{"formula": "HfTi₇N₈", "sg": "Fm3̄m", "xc": "DFT-r2SCAN", "wavelength of the reflectance dip [nm]": 420, "reflectance at the dip minimum [%]": 9}
{"formula": "Cs₂KPuBr₆", "sg": "Fm3̄m", "xc": "r2SCAN+rVV10", "VB1–VB2 splitting in the spin channel of the VBM [eV]": 0.23, "absolute energy difference between the majority- and minority-spin VBMs [eV]": 1.95}
{"formula": "SrMn₃Br₈", "sg": "R3̄m", "xc": "r2SCAN+U+rVV10", "magnetic moment per atom [Bohr magnetons per atom]": 0.00}
{"formula": "LaNiGeSi2", "sg": "I4mm", "xc": "DFT-r2SCAN", "plasma energy ħω_p [eV]": 4.45, "v_F,rms [×10⁵ m/s]": 8.12, "ρ_0λ product [×10⁻¹⁶ Ω m²]": 20.9, "minimum plasma energy ħω_p [eV]": 2.34, "largest principal plasma frequency [eV]": 5.19, "figure of merit ρλ along the optimal transport axis [×10⁻¹⁶ Ω m²]": 15.8}
{"formula": "Ti₂Co₃In", "sg": "P3̄m1", "xc": "DFT-r2SCAN", "mean atoms-in-molecules (AIM) charge on Ti [e]": 1.35, "mean atoms-in-molecules (AIM) charge on Co [e]": -0.91, "mean atoms-in-molecules (AIM) charge on In [e]": 0.02}
{"formula": "Cs₃MnH₆", "sg": "Fm3̄m", "xc": "DFT-r2SCAN", "magnetic polarization J [T]": 0.23, "degree of spin polarisation at the Fermi energy [%]": 99}
{"formula": "BaCaSn₂O₆", "sg": "Pmn2₁", "xc": "DFT-r2SCAN", "average QTAIM atomic volume of Ba [Å^3]": 20.7, "average QTAIM atomic volume of Ca [Å^3]": 12.4, "average QTAIM atomic volume of Sn [Å^3]": 9.8, "average QTAIM atomic volume of O [Å^3]": 13.5}
{"formula": "Y₂In₃Al₃", "sg": "Pmmm", "xc": "DFT-r2SCAN", "bulk modulus [GPa]": 68}
{"formula": "Ag₅Au₂Te₄", "sg": "C2/m", "xc": "r2SCAN+rVV10", "average volume per atom [Å3/atom]": 25.8}
{"formula": "Co₄IrS₈", "sg": "C2/m", "xc": "DFT-r2SCAN", "average volume per atom [Å3/atom]": 15.4}
{"formula": "CaPuTiO₆", "sg": "P3̄1c", "xc": "DFT-r2SCAN", "magnetic polarization J [T]": 0.19}
{"formula": "CsCuAuS₂", "sg": "Cmme", "xc": "r2SCAN+rVV10", "theoretical band gap in the presence of spin-orbit coupling [eV]": 0.00}
{"formula": "Gd₂Te₃", "sg": "Pnma", "xc": "r2SCAN+rVV10", "heat of formation [eV atom⁻¹]": -1.65}
{"formula": "Rh₈Pt₃", "sg": "C2/m", "xc": "DFT-r2SCAN", "unscreened Drude ħω_p [eV]": 7.99, "smallest principal Drude plasma energy ħω_p [eV]": 7.73, "lowest plasmon excitation energy [eV]": 8.54, "localized surface plasmon resonance quality factor −ε_1/ε_2 at 633 nm": 1.2, "solar energy absorption of an opaque layer [%]": 16, "luminous transmittance T_lum for a 10 nm thin film [%]": 11}
{"formula": "Mg2Ni3IrSi4", "sg": "P-4m2", "xc": "DFT-r2SCAN", "Fermi-level density of states g(E_F) in the presence of SOC [per eV per atom]": 0.31, "E_coh with spin-orbit coupling [eV atom⁻¹]": 4.70}
{"formula": "ZrTa₂Ga₄", "sg": "I4/mmm", "xc": "DFT-r2SCAN", "average volume per atom [Å3/atom]": 16.9}